Simulation summary

Within r2SCAN ΔSCF on r2SCAN+rVV10 geometries, a Ga atom (bonded to 3 Cl, and to O of the surface) of intact adsorbed GaCl3 on amorphous InGaZnO$_{4}$ with a surface OH density of 6.9 nm⁻² (surface coverage 0.86 nm⁻²) (remark: its lab check passed, but had no case like this; one small patch, and a learned potential made the glass; the surface is metastable, as it has a lower form; at best metastable, as a reacted form is lower) is found to have a ΔE$_{B}$(Ga 2p3/2) relative to the substrate line of 1.99 eV, an initial-state part of BE(Ga 2p3/2) − BE(substrate Ga 2p3/2) of 1.65 eV and a screening component of the substrate-referenced gallium 2p3/2 binding-energy shift of 0.34 eV.